First-principles data

When O vacancy with added N near the amorphous SiO2/amorphous InGaZnO4 interface (1.3 Å deep in a-InGaZnO4, measured from interface 1) is calculated with r2SCAN meta-GGA (remark: one site in one model; shallow levels aren't counted; the passivant doesn't stay bonded at the defect; includes a wider rearrangement of the stack), the lowest-formation-energy charge state with the Fermi level at the valence band edge of amorphous InGaZnO4 is 4 e and the q(E_F = E_CBM), a-InGaZnO4 is -1 e.